Calculated properties

With r2SCAN meta-GGA, we obtain for Y6TeO12 (R-3) a formation energy E_f of the most favorable swap defect between two different elements of 3.03 eV. With r2SCAN meta-GGA, we obtain for AgSbTe (C2/m, no. 12) a formation energy E_f of the most favorable swap defect between two different elements of 0.63 eV. Calculations on fluorite-type Ga2Au with r2SCAN meta-GGA yield a formation energy E_f of the most favorable swap defect between two different elements of 0.88 eV. Calculations on Cu3AsSe3S (Cm, no. 8) with r2SCAN meta-GGA yield a formation energy E_f of the most favorable swap defect between two different elements of 1.07 eV. Calculations on TaLiN2 (R-3m, no. 166) with r2SCAN meta-GGA yield a formation energy E_f of the most favorable swap defect between two different elements of 0.08 eV. Calculations on CuRh4Sc3 (R-3m, no. 166) with r2SCAN meta-GGA yield a formation energy E_f of the most favorable swap defect between two different elements of 0.08 eV. Calculations on 2H-copper(I) aluminate (P63/mmc, no. 194) with r2SCAN meta-GGA yield a formation energy E_f of the most favorable swap defect between two different elements of 5.27 eV. Calculations on Al6Fe5 (I4/mmm, no. 139) (elements: metals) with r2SCAN meta-GGA yield a formation energy E_f of the most favorable swap defect between two different elements of 0.73 eV. With r2SCAN meta-GGA, we obtain for CoMn3B4 (Pm, no. 6) a formation energy E_f of the most favorable swap defect between two different elements of -0.15 eV. Calculations on MnB2O4 (Pbcn, no. 60) (elements: metals) with r²SCAN+U yield a formation energy E_f of the most favorable swap defect between two different elements of 2.42 eV. With r²SCAN+rVV10, we obtain for CuCa2 (Pnma, no. 62) (remark: another defect is cheaper) a formation energy E_f of the most favorable swap defect between two different elements of 2.85 eV. Calculations on holmium digallide (P6/mmm, no. 191) with r2SCAN meta-GGA (remark: another defect is cheaper) yield a formation energy E_f of the most favorable swap defect between two different elements of 4.36 eV. With r2SCAN meta-GGA, we obtain for Zr3Si (P42/n) a formation energy E_f of the most favorable swap defect between two different elements of 2.98 eV. Calculations on CuPt2Fe (P4/mmm, no. 123) with r2SCAN meta-GGA yield a formation energy E_f of the most favorable swap defect between two different elements of 0.32 eV. Calculations on ZrAg2Sr2S5 (C2/m, no. 12) with r2SCAN meta-GGA yield a formation energy E_f of the most favorable swap defect between two different elements of 1.30 eV. With r2SCAN meta-GGA, we obtain for Cu2GeTeS2 (Imm2, no. 44) a formation energy E_f of the most favorable swap defect between two different elements of 1.04 eV.